Relaxed structures from a DFT study of Ni(cyclo[CCHCHCHCH])(NO) adsorbed on Al-terminated NiAl(100)

They can include metastable forms and reference structures, such as a clean host or a free molecule. Learned potentials proposed many of the starting structures, and made any amorphous part.

A slab (Al48C5H4NNi37O), relaxed in rev-vdW-DF2 with the first 48 atoms held:
96
Lattice="10.3862 0 0 -3.9947 9.5872 0 0 0 27.5" pbc="T T F"
Al 1.997 0.4 6
Al 5.992 1.198 6
Al -0.399 1.997 6
Al 3.595 2.796 6
Al 7.59 3.595 6
Al 1.198 4.394 6
Al 5.193 5.193 6
Al -1.198 5.992 6
Al 2.796 6.791 6
Al 6.791 7.59 6
Al 0.399 8.389 6
Al 4.394 9.188 6
Ni 0 0 7.44
Ni 3.995 0.799 7.44
Ni 7.989 1.598 7.44
Ni 1.598 2.397 7.44
Ni 5.593 3.196 7.44
Ni -0.799 3.995 7.44
Ni 3.196 4.794 7.44
Ni 7.19 5.593 7.44
Ni 0.799 6.392 7.44
Ni 4.794 7.19 7.44
Ni -1.598 7.989 7.44
Ni 2.397 8.788 7.44
Al 1.997 0.4 8.881
Al 5.992 1.198 8.881
Al -0.399 1.997 8.881
Al 3.595 2.796 8.881
Al 7.59 3.595 8.881
Al 1.198 4.394 8.881
Al 5.193 5.193 8.881
Al -1.198 5.992 8.881
Al 2.796 6.791 8.881
Al 6.791 7.59 8.881
Al 0.399 8.389 8.881
Al 4.394 9.188 8.881
Ni 0 0 10.321
Ni 3.995 0.799 10.321
Ni 7.989 1.598 10.321
Ni 1.598 2.397 10.321
Ni 5.593 3.196 10.321
Ni -0.799 3.995 10.321
Ni 3.196 4.794 10.321
Ni 7.19 5.593 10.321
Ni 0.799 6.392 10.321
Ni 4.794 7.19 10.321
Ni -1.598 7.989 10.321
Ni 2.397 8.788 10.321
Al 2.021 0.364 11.739
Al -0.403 1.998 11.72
Al 7.565 3.616 11.75
Al 4.373 9.21 11.744
Al 5.972 1.208 11.779
Al 3.633 2.801 11.758
Al 1.203 4.391 11.773
Al 5.178 5.216 11.779
Al -1.188 6.004 11.773
Al 2.778 6.792 11.786
Al 6.796 7.562 11.753
Al 0.418 8.359 11.795
Ni 1.65 2.354 13.127
Ni -0.839 3.994 13.136
Ni -3.976 9.551 13.139
Ni 7.958 1.68 13.245
Ni 4.747 7.282 13.247
Ni 3.965 0.733 13.269
Ni 5.616 3.278 13.283
Ni 3.165 4.785 13.261
Ni 7.233 5.587 13.283
Ni 0.782 6.272 13.339
Ni -1.589 7.946 13.325
Ni 2.432 8.828 13.292
Al -0.353 1.966 14.446
Al 1.948 0.394 14.599
Al 5.948 1.233 14.595
Al 3.614 2.786 14.571
Al 5.163 5.277 14.588
Al 2.785 6.79 14.62
Al 6.758 7.602 14.589
Al 0.44 8.343 14.619
Al 4.452 9.293 14.597
Al 7.578 3.61 14.711
Al 1.217 4.249 14.729
Al -1.18 5.963 14.721
Ni -0.348 3.311 16.286
N -1.211 4.921 16.315
O 7.973 4.067 16.435
C -0.059 1.398 16.552
C 9.281 0.403 16.728
C 1.182 0.636 16.667
H 8.242 0.67 16.95
H 2.123 1.113 16.968
C 5.871 8.712 17.037
C -3.123 8.845 16.995
H 5.328 7.812 17.325
H -2.403 8.078 17.285

A slab (Al48C5H4NNi37O), relaxed in rev-vdW-DF2 with the first 48 atoms held:
96
Lattice="10.3862 0 0 -3.9947 9.5872 0 0 0 27.5" pbc="T T F"
Al 1.997 0.4 6
Al 5.992 1.198 6
Al -0.399 1.997 6
Al 3.595 2.796 6
Al 7.59 3.595 6
Al 1.198 4.394 6
Al 5.193 5.193 6
Al -1.198 5.992 6
Al 2.796 6.791 6
Al 6.791 7.59 6
Al 0.399 8.389 6
Al 4.394 9.188 6
Ni 0 0 7.44
Ni 3.995 0.799 7.44
Ni 7.989 1.598 7.44
Ni 1.598 2.397 7.44
Ni 5.593 3.196 7.44
Ni -0.799 3.995 7.44
Ni 3.196 4.794 7.44
Ni 7.19 5.593 7.44
Ni 0.799 6.392 7.44
Ni 4.794 7.19 7.44
Ni -1.598 7.989 7.44
Ni 2.397 8.788 7.44
Al 1.997 0.4 8.881
Al 5.992 1.198 8.881
Al -0.399 1.997 8.881
Al 3.595 2.796 8.881
Al 7.59 3.595 8.881
Al 1.198 4.394 8.881
Al 5.193 5.193 8.881
Al -1.198 5.992 8.881
Al 2.796 6.791 8.881
Al 6.791 7.59 8.881
Al 0.399 8.389 8.881
Al 4.394 9.188 8.881
Ni 0 0 10.321
Ni 3.995 0.799 10.321
Ni 7.989 1.598 10.321
Ni 1.598 2.397 10.321
Ni 5.593 3.196 10.321
Ni -0.799 3.995 10.321
Ni 3.196 4.794 10.321
Ni 7.19 5.593 10.321
Ni 0.799 6.392 10.321
Ni 4.794 7.19 10.321
Ni -1.598 7.989 10.321
Ni 2.397 8.788 10.321
Al 3.624 2.785 11.744
Al 7.619 3.58 11.749
Al 5.195 5.19 11.72
Al 2.755 6.798 11.74
Al 2.006 0.382 11.786
Al 6.009 1.182 11.779
Al -0.372 1.992 11.779
Al 1.171 4.387 11.753
Al -1.191 6.006 11.773
Al 6.786 7.593 11.773
Al 0.365 8.393 11.795
Al 4.384 9.224 11.759
Ni 3.156 4.796 13.14
Ni 7.206 5.555 13.136
Ni 4.735 7.221 13.128
Ni 1.701 2.388 13.247
Ni 5.683 3.198 13.244
Ni 4.018 0.845 13.291
Ni 8.057 1.651 13.284
Ni -0.818 4.032 13.282
Ni 0.758 6.382 13.325
Ni -1.702 7.928 13.339
Ni 2.347 8.733 13.27
Ni 6.395 9.556 13.261
Al 5.149 5.223 14.445
Al 2.001 0.387 14.62
Al 6.042 1.169 14.593
Al -0.309 2.001 14.589
Al 3.673 2.887 14.594
Al 1.224 4.366 14.591
Al 2.813 6.74 14.602
Al 0.342 8.407 14.619
Al 4.377 9.2 14.572
Al 7.611 3.59 14.711
Al -1.23 5.997 14.721
Al 6.652 7.55 14.728
N -2.179 5.565 16.313
Ni 6.389 5.746 16.286
O 7.881 4.127 16.435
C 4.516 5.271 16.552
C 4.013 3.918 16.728
C 3.326 6.113 16.666
H 4.666 3.066 16.944
C 2.608 3.952 17.038
C 2.181 5.283 16.992
H 3.397 7.162 16.979
H 1.995 3.097 17.325
H 1.194 5.643 17.288

A slab (Al48C5H4NNi37O), relaxed in rev-vdW-DF2 with the first 48 atoms held:
96
Lattice="10.3862 0 0 -3.9947 9.5872 0 0 0 27.5" pbc="T T F"
Al 1.997 0.4 6
Al 5.992 1.198 6
Al -0.399 1.997 6
Al 3.595 2.796 6
Al 7.59 3.595 6
Al 1.198 4.394 6
Al 5.193 5.193 6
Al -1.198 5.992 6
Al 2.796 6.791 6
Al 6.791 7.59 6
Al 0.399 8.389 6
Al 4.394 9.188 6
Ni 0 0 7.44
Ni 3.995 0.799 7.44
Ni 7.989 1.598 7.44
Ni 1.598 2.397 7.44
Ni 5.593 3.196 7.44
Ni -0.799 3.995 7.44
Ni 3.196 4.794 7.44
Ni 7.19 5.593 7.44
Ni 0.799 6.392 7.44
Ni 4.794 7.19 7.44
Ni -1.598 7.989 7.44
Ni 2.397 8.788 7.44
Al 1.997 0.4 8.881
Al 5.992 1.198 8.881
Al -0.399 1.997 8.881
Al 3.595 2.796 8.881
Al 7.59 3.595 8.881
Al 1.198 4.394 8.881
Al 5.193 5.193 8.881
Al -1.198 5.992 8.881
Al 2.796 6.791 8.881
Al 6.791 7.59 8.881
Al 0.399 8.389 8.881
Al 4.394 9.188 8.881
Ni 0 0 10.321
Ni 3.995 0.799 10.321
Ni 7.989 1.598 10.321
Ni 1.598 2.397 10.321
Ni 5.593 3.196 10.321
Ni -0.799 3.995 10.321
Ni 3.196 4.794 10.321
Ni 7.19 5.593 10.321
Ni 0.799 6.392 10.321
Ni 4.794 7.19 10.321
Ni -1.598 7.989 10.321
Ni 2.397 8.788 10.321
Al 2.03 0.381 11.733
Al -0.403 2 11.719
Al 3.621 2.81 11.735
Al 1.168 4.405 11.749
Al 5.984 1.181 11.76
Al 7.568 3.61 11.754
Al 5.173 5.21 11.774
Al -1.215 6.002 11.783
Al 2.784 6.819 11.795
Al 6.799 7.551 11.766
Al 0.432 8.375 11.794
Al 4.401 9.178 11.771
Ni 7.966 1.606 13.12
Ni 1.66 2.389 13.126
Ni -3.932 9.557 13.145
Ni 5.598 3.187 13.224
Ni 3.104 4.806 13.243
Ni 4.016 0.815 13.269
Ni -0.896 3.994 13.259
Ni 7.134 5.528 13.315
Ni 0.77 6.329 13.301
Ni 4.793 7.221 13.25
Ni -1.577 8.016 13.27
Ni 2.521 8.885 13.395
Al -0.318 1.983 14.423
Al 2.005 0.441 14.597
Al 3.592 2.827 14.586
Al 1.145 4.303 14.605
Al 5.11 5.194 14.591
Al -1.249 6.003 14.622
Al 2.801 6.812 14.62
Al 6.785 7.587 14.595
Al 0.439 8.367 14.588
Al 5.951 1.228 14.698
Al 7.56 3.532 14.732
Al 4.548 9.3 14.742
N 7.279 2.324 16.204
Ni 8.961 1.702 16.343
O 6.012 1.703 16.434
C 0.457 2.003 16.567
C 1.591 1.094 16.674
C 1.043 3.338 16.679
H 1.469 0.053 16.998
C 2.795 1.858 16.951
C 2.46 3.213 16.957
H 0.451 4.202 17.003
H 3.777 1.457 17.206
H 3.133 4.029 17.224

A slab (Al48C5H4NNi37O), relaxed in rev-vdW-DF2 with the first 48 atoms held:
96
Lattice="10.3862 0 0 -3.9947 9.5872 0 0 0 27.5" pbc="T T F"
Al 1.997 0.4 6
Al 5.992 1.198 6
Al -0.399 1.997 6
Al 3.595 2.796 6
Al 7.59 3.595 6
Al 1.198 4.394 6
Al 5.193 5.193 6
Al -1.198 5.992 6
Al 2.796 6.791 6
Al 6.791 7.59 6
Al 0.399 8.389 6
Al 4.394 9.188 6
Ni 0 0 7.44
Ni 3.995 0.799 7.44
Ni 7.989 1.598 7.44
Ni 1.598 2.397 7.44
Ni 5.593 3.196 7.44
Ni -0.799 3.995 7.44
Ni 3.196 4.794 7.44
Ni 7.19 5.593 7.44
Ni 0.799 6.392 7.44
Ni 4.794 7.19 7.44
Ni -1.598 7.989 7.44
Ni 2.397 8.788 7.44
Al 1.997 0.4 8.881
Al 5.992 1.198 8.881
Al -0.399 1.997 8.881
Al 3.595 2.796 8.881
Al 7.59 3.595 8.881
Al 1.198 4.394 8.881
Al 5.193 5.193 8.881
Al -1.198 5.992 8.881
Al 2.796 6.791 8.881
Al 6.791 7.59 8.881
Al 0.399 8.389 8.881
Al 4.394 9.188 8.881
Ni 0 0 10.321
Ni 3.995 0.799 10.321
Ni 7.989 1.598 10.321
Ni 1.598 2.397 10.321
Ni 5.593 3.196 10.321
Ni -0.799 3.995 10.321
Ni 3.196 4.794 10.321
Ni 7.19 5.593 10.321
Ni 0.799 6.392 10.321
Ni 4.794 7.19 10.321
Ni -1.598 7.989 10.321
Ni 2.397 8.788 10.321
Al -0.389 1.968 11.748
Al 3.621 2.781 11.73
Al 1.255 4.414 11.745
Al 0.374 8.386 11.736
Al 1.981 0.397 11.776
Al 6.023 1.164 11.756
Al 7.591 3.611 11.774
Al 5.211 5.21 11.773
Al -1.247 6.028 11.752
Al 2.793 6.782 11.78
Al 6.741 7.606 11.812
Al 4.378 9.178 11.803
Ni -0.721 4.015 12.983
Ni 4.022 0.78 13.115
Ni 5.645 3.148 13.169
Ni 3.25 4.727 13.176
Ni 0.718 6.417 13.151
Ni -0.014 0.047 13.313
Ni 7.977 1.635 13.301
Ni 1.693 2.468 13.27
Ni 7.168 5.663 13.31
Ni -1.715 7.971 13.312
Ni 2.315 8.707 13.306
Ni 4.702 7.151 13.376
Al 2.062 0.461 14.597
Al 5.961 1.168 14.615
Al -0.341 2.082 14.567
Al 3.69 2.723 14.613
Al 5.198 5.083 14.607
Al 0.288 8.387 14.568
Al 4.305 9.216 14.611
Al 7.763 3.583 14.713
Al -1.189 5.839 14.664
Al 2.701 6.713 14.696
Al 1.248 4.442 14.804
Al 6.69 7.756 14.818
N -0.6 3.929 15.086
Ni 7.106 5.451 15.919
O 2.033 5.598 15.889
C 6.797 7.328 16.758
H 4.721 6.494 17.126
H -1.354 7.275 17.113
C 5.801 6.394 17.247
C -2.326 6.793 17.235
C 6.441 5.314 17.943
C 7.842 5.566 17.939
H 5.942 4.469 18.412
H -1.779 4.944 18.398
